{"formula": "Mg2Hg2BeTe5", "sg": "R3m", "xc": "PBE", "theoretical smallest direct gap [eV]": 0.234}
{"formula": "ε-Bi2O3", "sg": "Pccn", "case": "under biaxial strain of +0.5% in the (100) plane", "xc": "PBEsol", "theoretical smallest direct gap [eV]": 2.257, "experiment": "unstrained Bi2O3 (β, tetragonal, P-421c): band gap = 2.58 eV"}
{"formula": "ordered In0.5Al0.5N", "sg": "Cm", "case": "uniaxially strained by -2.25% along [010], zero transverse strain", "xc": "PBE", "theoretical smallest direct gap [eV]": 1.323, "experiment": "In0.5Al0.5N (alloy, wurtzite, P63mc): optical gap = 2.56 eV (film, sputtered on sapphire, degenerate n-type 10^20-10^21 cm-3, Burstein-Moss shifted)"}
{"formula": "In2Te3", "sg": "Imm2", "case": "+1% uniaxial strain along [001]", "xc": "PW91", "remark": "doubtful: the gap is so narrow that the bands may be crossed or inverted", "theoretical smallest direct gap [eV]": 0.149, "experiment": "unstrained In2Te3 (F-43m): smallest direct gap = 1.14 eV (298 K)"}